Relaxed structures from a DFT study of OH adsorbed on Ir(111) precovered with 7.8 CO per nm²

They can include metastable forms and reference structures, such as a clean host or a free molecule. Learned potentials proposed many of the starting structures, and made any amorphous part.

A slab (C8HIr96O9), relaxed in rev-vdW-DF2 with the first 64 atoms held:
114
Lattice="10.9144 0 0 -5.4572 9.4522 0 0 0 27.5" pbc="T T F"
Ir 1.364 0.788 6
Ir 4.093 0.788 6
Ir 6.822 0.788 6
Ir 9.55 0.788 6
Ir 0 3.151 6
Ir 2.729 3.151 6
Ir 5.457 3.151 6
Ir 8.186 3.151 6
Ir -1.364 5.514 6
Ir 1.364 5.514 6
Ir 4.093 5.514 6
Ir 6.822 5.514 6
Ir -2.729 7.877 6
Ir 0 7.877 6
Ir 2.729 7.877 6
Ir 5.457 7.877 6
Ir 0 0 8.228
Ir 2.729 0 8.228
Ir 5.457 0 8.228
Ir 8.186 0 8.228
Ir -1.364 2.363 8.228
Ir 1.364 2.363 8.228
Ir 4.093 2.363 8.228
Ir 6.822 2.363 8.228
Ir -2.729 4.726 8.228
Ir 0 4.726 8.228
Ir 2.729 4.726 8.228
Ir 5.457 4.726 8.228
Ir -4.093 7.089 8.228
Ir -1.364 7.089 8.228
Ir 1.364 7.089 8.228
Ir 4.093 7.089 8.228
Ir 0 1.575 10.456
Ir 2.729 1.575 10.456
Ir 5.457 1.575 10.456
Ir 8.186 1.575 10.456
Ir -1.364 3.938 10.456
Ir 1.364 3.938 10.456
Ir 4.093 3.938 10.456
Ir 6.822 3.938 10.456
Ir -2.729 6.301 10.456
Ir 0 6.301 10.456
Ir 2.729 6.301 10.456
Ir 5.457 6.301 10.456
Ir -4.093 8.665 10.456
Ir -1.364 8.665 10.456
Ir 1.364 8.665 10.456
Ir 4.093 8.665 10.456
Ir 1.364 0.788 12.684
Ir 4.093 0.788 12.684
Ir 6.822 0.788 12.684
Ir 9.55 0.788 12.684
Ir 0 3.151 12.684
Ir 2.729 3.151 12.684
Ir 5.457 3.151 12.684
Ir 8.186 3.151 12.684
Ir -1.364 5.514 12.684
Ir 1.364 5.514 12.684
Ir 4.093 5.514 12.684
Ir 6.822 5.514 12.684
Ir -2.729 7.877 12.684
Ir 0 7.877 12.684
Ir 2.729 7.877 12.684
Ir 5.457 7.877 12.684
Ir 8.207 0.017 14.9
Ir 1.359 2.333 14.87
Ir 9.547 2.339 14.905
Ir 4.088 2.362 14.882
Ir 6.828 2.37 14.888
Ir -0.007 4.731 14.88
Ir 2.755 4.732 14.905
Ir 5.452 4.729 14.912
Ir 8.179 4.735 14.891
Ir 1.374 7.099 14.865
Ir -2.732 9.42 14.907
Ir -0.003 9.449 14.874
Ir -4.087 7.091 14.95
Ir -1.366 7.089 14.96
Ir 4.104 7.08 14.951
Ir 5.452 9.442 14.953
Ir 2.741 1.571 17.026
Ir 5.459 1.578 17.025
Ir -1.339 3.934 17.029
Ir 1.361 3.9 17.001
Ir 6.829 3.924 17.038
Ir 1.367 8.702 17.005
Ir 0.067 6.284 17.092
Ir 2.689 6.299 17.081
Ir 0.023 1.615 17.296
Ir 8.145 1.614 17.305
Ir 4.069 3.887 17.303
Ir -2.672 6.244 17.292
Ir 5.458 6.258 17.266
Ir -4.066 8.675 17.26
Ir -1.3 8.684 17.292
Ir 4.053 8.652 17.272
O 1.369 6.366 18.826
C 7.86 1.833 19.118
C 0.09 1.953 19.111
C 3.918 3.568 19.114
C -2.417 5.994 19.107
C 5.458 6.098 19.107
C 3.813 8.605 19.105
C -3.983 8.746 19.105
C -0.971 8.845 19.106
H 1.365 5.514 19.311
O 7.663 1.994 20.246
O 0.124 2.183 20.245
O 3.797 3.339 20.242
O -2.22 5.835 20.235
O 3.653 8.573 20.249
O -0.735 8.938 20.234
O 5.465 5.993 20.258
O -3.932 8.789 20.259

A slab (C8HIr96O9), relaxed in rev-vdW-DF2 with the first 64 atoms held:
114
Lattice="10.9144 0 0 -5.4572 9.4522 0 0 0 27.5" pbc="T T F"
Ir 1.364 0.788 6
Ir 4.093 0.788 6
Ir 6.822 0.788 6
Ir 9.55 0.788 6
Ir 0 3.151 6
Ir 2.729 3.151 6
Ir 5.457 3.151 6
Ir 8.186 3.151 6
Ir -1.364 5.514 6
Ir 1.364 5.514 6
Ir 4.093 5.514 6
Ir 6.822 5.514 6
Ir -2.729 7.877 6
Ir 0 7.877 6
Ir 2.729 7.877 6
Ir 5.457 7.877 6
Ir 0 0 8.228
Ir 2.729 0 8.228
Ir 5.457 0 8.228
Ir 8.186 0 8.228
Ir -1.364 2.363 8.228
Ir 1.364 2.363 8.228
Ir 4.093 2.363 8.228
Ir 6.822 2.363 8.228
Ir -2.729 4.726 8.228
Ir 0 4.726 8.228
Ir 2.729 4.726 8.228
Ir 5.457 4.726 8.228
Ir -4.093 7.089 8.228
Ir -1.364 7.089 8.228
Ir 1.364 7.089 8.228
Ir 4.093 7.089 8.228
Ir 0 1.575 10.456
Ir 2.729 1.575 10.456
Ir 5.457 1.575 10.456
Ir 8.186 1.575 10.456
Ir -1.364 3.938 10.456
Ir 1.364 3.938 10.456
Ir 4.093 3.938 10.456
Ir 6.822 3.938 10.456
Ir -2.729 6.301 10.456
Ir 0 6.301 10.456
Ir 2.729 6.301 10.456
Ir 5.457 6.301 10.456
Ir -4.093 8.665 10.456
Ir -1.364 8.665 10.456
Ir 1.364 8.665 10.456
Ir 4.093 8.665 10.456
Ir 1.364 0.788 12.684
Ir 4.093 0.788 12.684
Ir 6.822 0.788 12.684
Ir 9.55 0.788 12.684
Ir 0 3.151 12.684
Ir 2.729 3.151 12.684
Ir 5.457 3.151 12.684
Ir 8.186 3.151 12.684
Ir -1.364 5.514 12.684
Ir 1.364 5.514 12.684
Ir 4.093 5.514 12.684
Ir 6.822 5.514 12.684
Ir -2.729 7.877 12.684
Ir 0 7.877 12.684
Ir 2.729 7.877 12.684
Ir 5.457 7.877 12.684
Ir 10.898 0.003 14.908
Ir 1.358 2.358 14.883
Ir 4.099 2.365 14.882
Ir 6.835 2.359 14.886
Ir 0.004 4.715 14.885
Ir 2.747 4.73 14.905
Ir 5.448 4.727 14.909
Ir 8.192 4.712 14.883
Ir -1.357 7.097 14.886
Ir 1.386 7.105 14.917
Ir 6.803 7.084 14.889
Ir -2.731 9.444 14.882
Ir 0.008 9.436 14.916
Ir -1.357 2.354 14.956
Ir 4.096 7.072 14.958
Ir 2.732 9.447 14.951
Ir 2.748 1.563 17.027
Ir 5.452 1.572 17.03
Ir 1.376 3.927 17.03
Ir 6.835 3.931 17.038
Ir -2.709 6.302 17.022
Ir -0.003 6.293 17.026
Ir -4.069 8.655 17.032
Ir 1.349 8.66 17.136
Ir 4.121 8.655 17.235
Ir 0.067 1.582 17.29
Ir 8.157 1.602 17.268
Ir 4.106 3.877 17.282
Ir -1.348 3.99 17.301
Ir 2.699 6.268 17.273
Ir 5.525 6.277 17.289
Ir -1.388 8.654 17.275
C 0.397 1.667 19.108
C 7.96 1.748 19.102
C 4.15 3.529 19.099
C -1.302 4.328 19.119
C 2.475 6.094 19.107
C 5.854 6.159 19.106
C -1.588 8.598 19.11
O 1.34 8.559 19.13
C 4.163 8.64 19.091
H 0.78 9.259 19.513
O 0.614 1.746 20.241
O 7.838 1.872 20.245
O 4.19 3.283 20.228
O 2.357 5.932 20.243
O 6.073 6.067 20.238
O 4.222 8.626 20.242
O -1.266 4.551 20.253
O -1.736 8.568 20.257

A slab (C8HIr96O9), relaxed in rev-vdW-DF2 with the first 64 atoms held:
114
Lattice="10.9144 0 0 -5.4572 9.4522 0 0 0 27.5" pbc="T T F"
Ir 1.364 0.788 6
Ir 4.093 0.788 6
Ir 6.822 0.788 6
Ir 9.55 0.788 6
Ir 0 3.151 6
Ir 2.729 3.151 6
Ir 5.457 3.151 6
Ir 8.186 3.151 6
Ir -1.364 5.514 6
Ir 1.364 5.514 6
Ir 4.093 5.514 6
Ir 6.822 5.514 6
Ir -2.729 7.877 6
Ir 0 7.877 6
Ir 2.729 7.877 6
Ir 5.457 7.877 6
Ir 0 0 8.228
Ir 2.729 0 8.228
Ir 5.457 0 8.228
Ir 8.186 0 8.228
Ir -1.364 2.363 8.228
Ir 1.364 2.363 8.228
Ir 4.093 2.363 8.228
Ir 6.822 2.363 8.228
Ir -2.729 4.726 8.228
Ir 0 4.726 8.228
Ir 2.729 4.726 8.228
Ir 5.457 4.726 8.228
Ir -4.093 7.089 8.228
Ir -1.364 7.089 8.228
Ir 1.364 7.089 8.228
Ir 4.093 7.089 8.228
Ir 0 1.575 10.456
Ir 2.729 1.575 10.456
Ir 5.457 1.575 10.456
Ir 8.186 1.575 10.456
Ir -1.364 3.938 10.456
Ir 1.364 3.938 10.456
Ir 4.093 3.938 10.456
Ir 6.822 3.938 10.456
Ir -2.729 6.301 10.456
Ir 0 6.301 10.456
Ir 2.729 6.301 10.456
Ir 5.457 6.301 10.456
Ir -4.093 8.665 10.456
Ir -1.364 8.665 10.456
Ir 1.364 8.665 10.456
Ir 4.093 8.665 10.456
Ir 1.364 0.788 12.684
Ir 4.093 0.788 12.684
Ir 6.822 0.788 12.684
Ir 9.55 0.788 12.684
Ir 0 3.151 12.684
Ir 2.729 3.151 12.684
Ir 5.457 3.151 12.684
Ir 8.186 3.151 12.684
Ir -1.364 5.514 12.684
Ir 1.364 5.514 12.684
Ir 4.093 5.514 12.684
Ir 6.822 5.514 12.684
Ir -2.729 7.877 12.684
Ir 0 7.877 12.684
Ir 2.729 7.877 12.684
Ir 5.457 7.877 12.684
Ir 2.727 0.015 14.884
Ir 10.894 0.005 14.924
Ir 1.363 2.348 14.909
Ir 4.099 2.356 14.883
Ir 6.846 2.368 14.905
Ir 9.547 2.365 14.946
Ir -0.007 4.71 14.89
Ir 2.725 4.725 14.881
Ir 5.471 4.722 14.874
Ir -4.086 7.083 14.886
Ir -1.365 7.074 14.889
Ir 1.375 7.09 14.906
Ir 4.082 7.103 14.93
Ir 2.736 9.443 14.949
Ir 0.021 9.45 14.884
Ir 8.187 4.719 14.961
Ir 5.463 1.568 17.026
Ir 1.389 3.939 17.039
Ir 4.091 3.93 17.021
Ir 0.01 6.293 17.033
Ir 5.467 6.296 17.036
Ir -4.072 8.658 17.028
Ir -1.359 8.662 17.027
Ir 4.13 8.621 17.137
Ir 8.174 1.565 17.243
Ir 0.046 1.561 17.26
Ir 2.79 1.568 17.296
Ir -1.32 3.967 17.283
Ir 6.771 3.951 17.286
Ir 2.738 6.246 17.269
Ir -2.723 6.355 17.294
Ir 1.319 8.642 17.284
C 0.184 1.47 19.105
C 8.103 1.546 19.096
C 3.149 1.58 19.11
C 6.441 4.044 19.105
C -1.137 4.16 19.113
C 2.813 6.005 19.105
C -2.777 6.714 19.106
C 1.053 8.515 19.111
O 4.141 8.566 19.132
H 4.948 8.117 19.452
O 3.412 1.59 20.235
O 8.049 1.565 20.248
O 6.228 4.132 20.238
O 2.861 5.816 20.243
O -2.829 6.955 20.237
O 0.854 8.415 20.245
O 0.299 1.44 20.253
O -1.028 4.298 20.255

A slab (C8HIr96O9), relaxed in rev-vdW-DF2 with the first 64 atoms held:
114
Lattice="10.9144 0 0 -5.4572 9.4522 0 0 0 27.5" pbc="T T F"
Ir 1.364 0.788 6
Ir 4.093 0.788 6
Ir 6.822 0.788 6
Ir 9.55 0.788 6
Ir 0 3.151 6
Ir 2.729 3.151 6
Ir 5.457 3.151 6
Ir 8.186 3.151 6
Ir -1.364 5.514 6
Ir 1.364 5.514 6
Ir 4.093 5.514 6
Ir 6.822 5.514 6
Ir -2.729 7.877 6
Ir 0 7.877 6
Ir 2.729 7.877 6
Ir 5.457 7.877 6
Ir 0 0 8.228
Ir 2.729 0 8.228
Ir 5.457 0 8.228
Ir 8.186 0 8.228
Ir -1.364 2.363 8.228
Ir 1.364 2.363 8.228
Ir 4.093 2.363 8.228
Ir 6.822 2.363 8.228
Ir -2.729 4.726 8.228
Ir 0 4.726 8.228
Ir 2.729 4.726 8.228
Ir 5.457 4.726 8.228
Ir -4.093 7.089 8.228
Ir -1.364 7.089 8.228
Ir 1.364 7.089 8.228
Ir 4.093 7.089 8.228
Ir 0 1.575 10.456
Ir 2.729 1.575 10.456
Ir 5.457 1.575 10.456
Ir 8.186 1.575 10.456
Ir -1.364 3.938 10.456
Ir 1.364 3.938 10.456
Ir 4.093 3.938 10.456
Ir 6.822 3.938 10.456
Ir -2.729 6.301 10.456
Ir 0 6.301 10.456
Ir 2.729 6.301 10.456
Ir 5.457 6.301 10.456
Ir -4.093 8.665 10.456
Ir -1.364 8.665 10.456
Ir 1.364 8.665 10.456
Ir 4.093 8.665 10.456
Ir 1.364 0.788 12.684
Ir 4.093 0.788 12.684
Ir 6.822 0.788 12.684
Ir 9.55 0.788 12.684
Ir 0 3.151 12.684
Ir 2.729 3.151 12.684
Ir 5.457 3.151 12.684
Ir 8.186 3.151 12.684
Ir -1.364 5.514 12.684
Ir 1.364 5.514 12.684
Ir 4.093 5.514 12.684
Ir 6.822 5.514 12.684
Ir -2.729 7.877 12.684
Ir 0 7.877 12.684
Ir 2.729 7.877 12.684
Ir 5.457 7.877 12.684
Ir 0.008 0.004 14.947
Ir 2.711 0.007 14.902
Ir 5.45 0.002 14.88
Ir -1.35 2.35 14.889
Ir 4.08 2.386 14.93
Ir 6.834 2.359 14.888
Ir -2.727 4.722 14.902
Ir 0 4.712 14.879
Ir 2.723 4.718 14.886
Ir 5.48 4.726 14.895
Ir -1.388 7.089 14.882
Ir 1.373 7.107 14.88
Ir 4.112 7.1 14.893
Ir 2.734 9.443 14.908
Ir 1.368 2.358 14.965
Ir 6.815 7.079 14.968
Ir 5.48 1.563 17.037
Ir 8.186 1.557 17.039
Ir -1.339 3.932 17.034
Ir 0.01 6.306 17.018
Ir 2.681 6.33 16.997
Ir -1.351 8.655 17.026
Ir 4.136 3.955 17.075
Ir 5.458 6.246 17.091
Ir 6.868 3.88 17.249
Ir -0.025 1.598 17.276
Ir 2.794 1.581 17.289
Ir 1.375 3.992 17.294
Ir -2.671 6.278 17.307
Ir -4.065 8.64 17.265
Ir 4.072 8.628 17.274
Ir 1.318 8.665 17.309
O 4.42 5.305 18.771
C -0.224 1.739 19.11
C 3.12 1.668 19.107
C 6.898 3.599 19.072
C 1.41 4.326 19.112
C -2.301 6.151 19.112
C 3.977 8.406 19.106
C -3.977 8.592 19.109
C 1.005 8.698 19.128
H 5.008 4.96 19.474
O 3.341 1.759 20.239
O 6.904 3.42 20.218
O 1.442 4.546 20.246
O -2.051 6.054 20.237
O 3.912 8.244 20.248
O -0.347 1.836 20.256
O -3.921 8.556 20.263
O 0.776 8.729 20.261

A slab (C8HIr96O9), relaxed in rev-vdW-DF2 with the first 64 atoms held:
114
Lattice="10.9144 0 0 -5.4572 9.4522 0 0 0 27.5" pbc="T T F"
Ir 1.364 0.788 6
Ir 4.093 0.788 6
Ir 6.822 0.788 6
Ir 9.55 0.788 6
Ir 0 3.151 6
Ir 2.729 3.151 6
Ir 5.457 3.151 6
Ir 8.186 3.151 6
Ir -1.364 5.514 6
Ir 1.364 5.514 6
Ir 4.093 5.514 6
Ir 6.822 5.514 6
Ir -2.729 7.877 6
Ir 0 7.877 6
Ir 2.729 7.877 6
Ir 5.457 7.877 6
Ir 0 0 8.228
Ir 2.729 0 8.228
Ir 5.457 0 8.228
Ir 8.186 0 8.228
Ir -1.364 2.363 8.228
Ir 1.364 2.363 8.228
Ir 4.093 2.363 8.228
Ir 6.822 2.363 8.228
Ir -2.729 4.726 8.228
Ir 0 4.726 8.228
Ir 2.729 4.726 8.228
Ir 5.457 4.726 8.228
Ir -4.093 7.089 8.228
Ir -1.364 7.089 8.228
Ir 1.364 7.089 8.228
Ir 4.093 7.089 8.228
Ir 0 1.575 10.456
Ir 2.729 1.575 10.456
Ir 5.457 1.575 10.456
Ir 8.186 1.575 10.456
Ir -1.364 3.938 10.456
Ir 1.364 3.938 10.456
Ir 4.093 3.938 10.456
Ir 6.822 3.938 10.456
Ir -2.729 6.301 10.456
Ir 0 6.301 10.456
Ir 2.729 6.301 10.456
Ir 5.457 6.301 10.456
Ir -4.093 8.665 10.456
Ir -1.364 8.665 10.456
Ir 1.364 8.665 10.456
Ir 4.093 8.665 10.456
Ir 1.364 0.788 12.684
Ir 4.093 0.788 12.684
Ir 6.822 0.788 12.684
Ir 9.55 0.788 12.684
Ir 0 3.151 12.684
Ir 2.729 3.151 12.684
Ir 5.457 3.151 12.684
Ir 8.186 3.151 12.684
Ir -1.364 5.514 12.684
Ir 1.364 5.514 12.684
Ir 4.093 5.514 12.684
Ir 6.822 5.514 12.684
Ir -2.729 7.877 12.684
Ir 0 7.877 12.684
Ir 2.729 7.877 12.684
Ir 5.457 7.877 12.684
Ir 8.211 0.014 14.896
Ir 1.351 2.336 14.873
Ir 4.087 2.361 14.882
Ir 6.835 2.365 14.884
Ir -2.728 4.724 14.89
Ir -0.01 4.715 14.9
Ir 2.747 4.727 14.907
Ir 5.452 4.717 14.909
Ir -1.351 7.088 14.931
Ir 1.381 7.094 14.864
Ir 6.819 7.091 14.912
Ir -2.729 9.43 14.904
Ir 0 9.45 14.872
Ir 5.453 9.438 14.948
Ir 9.55 2.352 14.956
Ir 4.108 7.071 14.961
Ir 2.746 1.569 17.031
Ir 5.452 1.574 17.025
Ir 1.381 3.892 17.009
Ir 6.822 3.923 17.043
Ir -2.71 6.295 17.045
Ir 1.366 8.695 17.003
Ir 0.047 6.312 17.083
Ir 2.686 6.295 17.083
Ir 0.032 1.593 17.277
Ir 8.135 1.59 17.298
Ir 4.071 3.889 17.301
Ir -1.363 3.986 17.287
Ir 5.485 6.252 17.274
Ir 4.062 8.636 17.269
Ir -4.05 8.655 17.268
Ir -1.302 8.662 17.308
O 1.357 6.356 18.814
C 7.819 1.661 19.117
C 0.154 1.777 19.112
C 3.905 3.612 19.117
C -1.443 4.343 19.098
C 5.678 6.004 19.098
C 3.872 8.499 19.104
C -3.916 8.637 19.11
C -0.968 8.723 19.124
H 1.356 5.507 19.304
O -1.483 4.594 20.227
O 5.805 5.828 20.233
O 3.75 8.394 20.248
O 7.612 1.731 20.253
O 0.216 1.909 20.259
O 3.769 3.418 20.25
O -3.835 8.632 20.263
O -0.72 8.754 20.252

A slab (C8Ir96O8), relaxed in rev-vdW-DF2 with the first 64 atoms held:
112
Lattice="10.9144 0 0 -5.4572 9.4522 0 0 0 27.5" pbc="T T F"
Ir 1.364 0.788 6
Ir 4.093 0.788 6
Ir 6.822 0.788 6
Ir 9.55 0.788 6
Ir 0 3.151 6
Ir 2.729 3.151 6
Ir 5.457 3.151 6
Ir 8.186 3.151 6
Ir -1.364 5.514 6
Ir 1.364 5.514 6
Ir 4.093 5.514 6
Ir 6.822 5.514 6
Ir -2.729 7.877 6
Ir 0 7.877 6
Ir 2.729 7.877 6
Ir 5.457 7.877 6
Ir 0 0 8.228
Ir 2.729 0 8.228
Ir 5.457 0 8.228
Ir 8.186 0 8.228
Ir -1.364 2.363 8.228
Ir 1.364 2.363 8.228
Ir 4.093 2.363 8.228
Ir 6.822 2.363 8.228
Ir -2.729 4.726 8.228
Ir 0 4.726 8.228
Ir 2.729 4.726 8.228
Ir 5.457 4.726 8.228
Ir -4.093 7.089 8.228
Ir -1.364 7.089 8.228
Ir 1.364 7.089 8.228
Ir 4.093 7.089 8.228
Ir 0 1.575 10.456
Ir 2.729 1.575 10.456
Ir 5.457 1.575 10.456
Ir 8.186 1.575 10.456
Ir -1.364 3.938 10.456
Ir 1.364 3.938 10.456
Ir 4.093 3.938 10.456
Ir 6.822 3.938 10.456
Ir -2.729 6.301 10.456
Ir 0 6.301 10.456
Ir 2.729 6.301 10.456
Ir 5.457 6.301 10.456
Ir -4.093 8.665 10.456
Ir -1.364 8.665 10.456
Ir 1.364 8.665 10.456
Ir 4.093 8.665 10.456
Ir 1.364 0.788 12.684
Ir 4.093 0.788 12.684
Ir 6.822 0.788 12.684
Ir 9.55 0.788 12.684
Ir 0 3.151 12.684
Ir 2.729 3.151 12.684
Ir 5.457 3.151 12.684
Ir 8.186 3.151 12.684
Ir -1.364 5.514 12.684
Ir 1.364 5.514 12.684
Ir 4.093 5.514 12.684
Ir 6.822 5.514 12.684
Ir -2.729 7.877 12.684
Ir 0 7.877 12.684
Ir 2.729 7.877 12.684
Ir 5.457 7.877 12.684
Ir 8.206 0.003 14.914
Ir 10.903 0.002 14.915
Ir 1.358 2.358 14.889
Ir 4.097 2.37 14.884
Ir 6.834 2.363 14.886
Ir 0 4.712 14.891
Ir 2.746 4.73 14.91
Ir 5.449 4.727 14.911
Ir 8.191 4.713 14.887
Ir -1.361 7.097 14.888
Ir 1.389 7.087 14.892
Ir 6.805 7.086 14.894
Ir -2.727 9.442 14.893
Ir 0.003 9.44 14.894
Ir 9.554 2.352 14.969
Ir 4.098 7.072 14.956
Ir 2.753 1.561 17.033
Ir 5.454 1.557 17.029
Ir 1.373 3.931 17.035
Ir 6.833 3.931 17.041
Ir -2.708 6.312 17.029
Ir 0.001 6.308 17.031
Ir -4.058 8.654 17.044
Ir 1.351 8.658 17.043
Ir 4.103 8.66 17.237
Ir 0.067 1.58 17.296
Ir 8.143 1.585 17.29
Ir 4.103 3.882 17.282
Ir -1.354 3.984 17.292
Ir 2.68 6.285 17.299
Ir 5.522 6.281 17.286
Ir -1.353 8.658 17.31
C 0.383 1.649 19.116
C 7.827 1.651 19.111
C 4.107 3.582 19.107
C -1.351 4.276 19.119
C 2.377 6.187 19.12
C 5.832 6.185 19.107
C 4.104 8.647 19.089
C -1.343 8.65 19.154
O 7.625 1.715 20.248
O 4.11 3.379 20.245
O 6.036 6.112 20.243
O 4.105 8.635 20.244
O 0.589 1.715 20.252
O -1.347 4.458 20.26
O 2.175 6.111 20.256
O -1.333 8.645 20.31
